According to LDA, Y4Ba3O9 (R-3) (remark: doubtful: it includes the strain energy of another functional's geometry) has an enthalpy of formation of -3.53 eV per atom.